Calculated properties

According to DFT-HSE06, a K-site vacancy in K₂Zn(H₂P₂O₇)₂·2H₂O in P1̄ (remark: further charges may be stable) has a trap level Et − Ev (0/-) of 1.03 eV and a trap depth Ec − Et (0/-) of 6.10 eV.

According to r2SCAN+rVV10 with HSE06 band edges, a Ca-site vacancy in Ba₂CaTe₃ in P3̄m1 (in the growth that favours it most) has a formation energy for EF in the middle of the band gap of 1.38 eV.

At the r2SCAN+rVV10 with HSE06 band edges level, Mg replacing Y in YSc₂In₃Se₆ in C2/m (in the growth that favours it most) shows a formation energy for EF in the middle of the band gap of -0.21 eV.

At the r2SCAN with HSE06 band edges level, a S antisite on the Al site in Al₂CS in I4̄2d shows a trap level Et − Ev (0/-) of 1.92 eV and a trap depth Ec − Et (0/-) of 0.60 eV.

At the r2SCAN+rVV10 level, the (010) surface of Ba5In4Te4S7 in Imm2 (ending in Te over In, from the bulk band edges) shows an IP of 5.47 eV.

At the DFT-HSE06 level, a random mixed crystal of Zn₀.₁Mg₀.₉WO₄ in P2/c shows a computed band-gap energy (incl. SOC) of 4.80 eV, a computed direct gap Eg^dir of 4.89 eV and a computed bandgap bowing coefficient b of 0.20 eV.

According to RPA+ on HSE06's orbitals, Ge migration by the vacancy mechanism in Ga2O3 (β-phase, on Ga's site, paired with a vacancy of Ga, charge -2) (remark: this method missed its lab check) has a ΔEm ([0 1 0] direction) of 2.92 eV.

According to r2SCAN with HSE06 band edges, Al replacing Ti in Mg₂Ti₃O₈ in P6₃mc (remark: further charges may be stable) has a free-to-bound emission linewidth at 300 K (electron capture in charge state 0) of 0.78 eV.

At the r2SCAN with HSE06 band edges level, a H interstitial defect in scheelite-type SrMoO₄ shows an E_ZPL (hole capture, initial charge 0) of 3.91 eV, a relaxation energy for hole capture in charge state 0 of 1.01 eV, an average phonon energy for hole capture in charge state 0 of 76 meV, a lower bound to the Huang-Rhys S factor for hole capture at a centre in charge state 0 of 13.4, a classical hole capture barrier from the configuration coordinate diagram (initial charge 0) of 2.07 eV and a luminescence band maximum for radiative capture of a hole by the defect with charge 0 of 2.89 eV.

At the r2SCAN with HSE06 band edges level, O replacing Bi in half-Heusler YPdBi (in the growth that favours it most) shows an E_f(q = -1, EF = E_VBM) of 4.20 eV.

According to r2SCAN+rVV10 with HSE06 band edges, a W antisite on the S site in 2H-WS₂ has a number of unpaired electrons (q = +1) of 1 and a number of unpaired electrons (q = 0) of 2.

According to r2SCAN+rVV10, a (101) slab of La₂Bi in I4/mmm (La termination above Bi) has a work function φ of 2.90 eV.